formula	symmetry	theory	shear modulus (Hill average) [GPa]	Young's modulus (Hill average) [GPa]	elastic constant C11 [GPa]	elastic constant C12 [GPa]	elastic constant C13 [GPa]	elastic constant C33 [GPa]
In4P3As	P3m1, No. 156	PET-MAD-S 1.6 (machine-learned potential)	28.72	74.77	103.7	47.79	34.71	124.6